First-principles data

Calculations on scandium(III) sulfide (Sc2S3) (C2/m, No. 12) with r²SCAN yield a calculated minimum direct band gap of 1.656 eV. When Sc2S3 (Fddd) is measured, the band gap is 2.8 eV.
Calculations on TaNi (P4/nmm) with HISS (remark: without LO-TO splitting) yield a highest phonon wavenumber at q = 0 (without LO–TO splitting) of 243 cm⁻¹.
With rVV10, we obtain for LuBr2Cl (P1, No. 1) an average volume per atom of 31.5 Å³ per atom.
With HSE06, we obtain for NaTaN2 (I-42d) a calculated minimum direct band gap of 3.858 eV.